Calculated properties

Calculations on orthorhombic Ti2Ag3Al3 (space group No. 47) with r2SCAN meta-GGA yield a ΔH_f of -0.16 eV/atom.

With HSE12s, we obtain for ScCo2Sn (space group P4/mmm) (P4/mmm order with 67% unlike pairs) a computed band-gap energy of 0.00 eV.

Calculations on triclinic gallium(III) chloride (space group No. 2) with HSE06+D3 yield a strong-absorption onset (α = 10 μm⁻¹) of 6.416 eV, a R at 589 nm of 6.033 %, an index of refraction at 589 nm of 1.651, a k (589 nm) of 0.000, an index of refraction at 193 nm of 2.100 and a k (193 nm) of 0.151.

Calculations on tetragonal Zr4AuIn3 (space group No. 123) with HSE06 hybrid DFT yield a c33 of 165.1 GPa, a c44 of 83.54 GPa, a Poisson's ratio ν_H in the Hill approximation of 0.282, an aggregate compressional wave velocity V_P of 4.539 km s⁻¹, a transverse sound velocity v_t of the polycrystalline aggregate of 2.499 km s⁻¹ and a Debye temperature (elastic) of 299.6 K.

With HSE06 hybrid DFT, we obtain for Cu (space group R-3m) a near-Fermi-level density of states (DOS, window half-width ≈ 0.2 eV) of 0.233 states/eV per atom and a mean Fermi speed of 13.35 10⁵ m/s.

Calculations on Al8N7As (space group Fmm2) with PET-OMAD-S+D3(BJ) (machine-learned potential) yield a volume per atom of 11.4 Å^3/atom.

Calculations on MnAu5 (space group Pmmn) (-2.4% biaxial strain in the (100) plane) with SevenNet-0 (machine-learned potential) yield a strain energy E_s of 3.117 meV per atom and a ⟨σ_∥⟩ (tension positive) of -1.224 GPa.

With SCAN, we obtain for rhombohedral Mg2HfGeO6 (space group No. 146) (remark: doubtful) a harmonic average of the effective mass of holes over crystal directions of 1.653 m₀.